1. MgWN2 (space group P63/mmc): r2SCAN, quasi-harmonic to first order α$_{c}$ (300 K, r²SCAN) 6.0 ppm/°C
2. Co$_{2}$Si$_{2}$Y (space group I4/mmm): r2SCAN, quasi-harmonic to first order α$_{c}$ (300 K, r²SCAN) 4.9 ppm/°C
3. Sc2MoSi2 (space group P4/mbm): r2SCAN, quasi-harmonic to first order α$_{c}$ (300 K, r²SCAN) 10.5 ppm/°C